| crystal | space group | theory | result |
|---|---|---|---|
| SnZrPb2O7 | C2 | HSE06 | volume 14 Å^3/atom |
| cubic ZnPtSn | F-43m, cubic | r2SCAN+SOC | calculated VBM–CBM gap 0.0 eV |